Calculated properties

amorphous InGaZnO4 of low density (5.53 g/cm³), In atom (neighbours O at 2.05, 2.07, 2.13, 2.13 and 2.17 Å; nearest metal Ga at 2.94 Å; 2.67 Å from the defect) at interstitial H (charge +1; as a hydroxyl; nearest metals In at 2.6 Å, In at 2.7 Å, Zn at 2.8 Å, Zn at 3.0 Å and In at 3.1 Å) / LAK ΔSCF on r2SCAN geometries (remark: not checked against measurements; a learned potential made the glass; without the cell's charged background, about 0.2 eV higher per unit of positive charge) / E$_B$(In 3d) − ⟨E$_B$(In 3d, defect-free film)⟩ 0.25 eV